According to transition-state theory on optB88-vdW//r²SCAN+rVV10, butyl(dimethylamino)dimethylsilane adsorbed on clean (100) surface of TiN (1.16 nm² surface unit cell, gas-phase pressure of 10 Pa) (remark: not checked against measurements; crowded by its periodic images) has a base-10 logarithm of the equilibrium fractional coverage of the intact adsorbate at 250 °C, without reactions of -2.5.
According to transition-state theory on rev-vdW-DF2//r²SCAN+rVV10, MoO2Cl2 adsorbed on a full inhibitor layer of (dimethylamino)trimethylsilane (bound by SiMe3(NMe2) + H* → SiC3H9* + C2H7N; 2.5 per nm²), less one molecule per cell, on alpha-cristobalite SiO₂(101) with 4.9 surface hydroxyls per nm² present as single silanols (1.63 nm² surface unit cell, gas-phase pressure of 10 Pa) (remark: not checked against measurements; with estimated vibrations) has a base-10 logarithm of the equilibrium fractional coverage of the intact adsorbate at 400 °C, without reactions of -9.7.